Calculations on Tl2BiO5 in C2/c (uniaxial [100] strain of -0.75%) with PBEsol yield a density of states within about 0.4 eV of the Fermi energy of 0.209 states/eV per atom, a total energy per atom referenced to zero strain of 0.162 meV atom⁻¹ and a uniaxial stress σ (positive in tension) of -0.344 GPa. With RPA@r2SCAN, we obtain for MgAlGaHfO6 in R3 an E_f of -3.1 eV per atom. Calculations on strontium metatantalate in P-31m ((10-10) biaxial strain, ε = +1.2%) with r2SCAN yield a total energy per atom referenced to zero strain of 1.832 meV atom⁻¹ and a half-trace of the in-plane stress tensor (compression negative) of 1.889 GPa. With GW (G0W0 from r2SCAN), we obtain for YAuOSe in Cmme a calculated minimum direct band gap of 0.924 eV. Calculations on MgMn2Hg2Te5 in Cm (spins ferromagnetic) with PBEsol yield an E_f of -0.2 eV per atom. With r2SCAN, we obtain for lithium phosphate in Pnma (+3% biaxial (010) strain at constant perpendicular cell length) a mean nearest-neighbour distance of 1.706 Å, a minimum distance from O to its nearest neighbors of 1.548 Å and a longest O–neighbour distance in the first coordination sphere of 1.553 Å. With MS1, we obtain for TiNi2Si3 in I4/mmm (remark: doubtful: it includes the strain energy of another functional's geometry) an E_f of -0.5 eV per atom. Calculations on Ir2Pt in P-3m1 with LDA yield a density of states within about 0.2 eV of the Fermi energy of 1.146 states/eV per atom, an average v_F of 4.850 10⁵ m/s, a G_VRH of 174.5 GPa, a Young's modulus E in the Hill approximation of 452.4 GPa, an elastic tensor component C11 of 633.4 GPa and an elastic tensor component C12 of 258.3 GPa.